[DFT-r2SCAN] Y4BiO4I (Cmmm, orthorhombic): bulk modulus = 78 GPa
[DFT-r2SCAN] Sc2SeS2 (C2/m, monoclinic): bulk modulus = 59 GPa
[r2SCAN+rVV10] LiHg2InS4 (I-42m, tetragonal): bulk modulus = 50 GPa
[DFT-r2SCAN] RhPS (Pca21, orthorhombic): bulk modulus = 170 GPa